DFT results

r²SCAN run on DyKTe₂ (space group R3̄m) finished: G = 20 GPa, Young's modulus of elasticity = 49 GPa
G₀W₀@r²SCAN run on zinc-blende BeS (space group F4̄3m) finished: calculated minimum direct band gap (G0W0+SOC) = 7.63 eV, calculated energy difference between the lowest direct and fundamental quasiparticle gaps (G₀W₀ including spin–orbit coupling) = 2.75 eV
r²SCAN run on (110)-oriented Al₂BeN₄Si surface (space group I4̄2m) (remark: from the mean of two faces 1.3 eV apart) finished: E_vac − E_CBM (semilocal DFT) = 2.61 eV, semilocal IP = 6.65 eV
r²SCAN+rVV10 run on F₅NaZn₂ (space group Cmcm) finished: average volume per atom = 12.4 A^3/atom
vdW-DF-cx run on BiGeTe₃ (space group R3̄) finished: crystallographic density Dx = 6.76 g cm⁻³, signed distance to the hull of all other phases (positive above) = 15 meV/atom
r²SCAN+rVV10 run on AgAl₂CuTe₄ (space group I4̄) finished: crystallographic density Dx = 5.34 g cm⁻³, signed distance to the hull of all other phases (positive above) = 7 meV/atom, cohesive energy per atom = 3.49 eV atom⁻¹
r²SCAN run on Hf₃O₃₂Sr₂₄Tc (space group Pm3̄m) finished: crystallographic density Dx = 5.21 g cm⁻³, signed distance to the hull of all other phases (positive above) = 33 meV/atom, cohesive energy per atom = 5.73 eV atom⁻¹
r²SCAN+rVV10 run on YPd2Si2 (space group I4/mmm), (101) surface finished: surface energy per unit area = 1.90 J/m2
r²SCAN run on Be₄LiP₃ (space group R3̄m) finished: E_form = -0.44 eV atom⁻¹
r²SCAN run on Co₂Fe₂Ge (space group R3̄m) finished: E_form = -0.13 eV atom⁻¹
r²SCAN run on scheelite-type IO₄Rb finished: net magnetization = 0.00 Bohr magnetons per atom
HSE06+D3 run on O₄WZn (space group P2/c) finished: net magnetization = 0.00 Bohr magnetons per atom